First-principles data

Calculations on an ordered alloy with B substituting for 1 of 8 Al atoms in AlN [P6$_{3}$mc] (WZ structure, P3m1 Al$_{7}$BN$_{8}$ cell, charge state q = 0, (10-10)[-12-10] shear loading, other σ$_{ij}$ = 0) with DFT-r2SCAN yield a d(B–N) of the most stretched bond at shear strain γ = 0% of 1.693 Å, a d(B–N) of the most stretched bond at shear strain γ = 1.4% of 1.705 Å, a d(B–N) of the most stretched bond at shear strain γ = 3.5% of 1.723 Å, a d(B–N) of the most stretched bond at shear strain γ = 7% of 1.762 Å, a d(B–N) of the most stretched bond at shear strain γ = 8.8% of 1.785 Å and a d(B–N) of the most stretched bond at shear strain γ = 10.5% of 1.811 Å.